Formula, System, Functional, Remark, "Lowest removal energy found among the sites, with any ligands supplied by the surface [eV]"
"Ge(111), with one H on each top Ge atom, after replacing 4.8 H per nm² by Br", "removal of one surface atom as GeBr(g), 1.25 nm² cell", HSE06//r2SCAN+rVV10, not checked against measurements; an upper bound, 4.59